Calculated properties

r2SCAN+D3(BJ)-ATM gives In3NSb2 in I-4m2, tetragonal a mean atomic volume of 27.0 Å³/atom.
PBEsol gives Sr6Zn5Al in Cmmm, orthorhombic a cell parameter a of 5.388 Å, a b-axis lattice constant of 16.17 Å and a unit cell dimension c of 7.794 Å.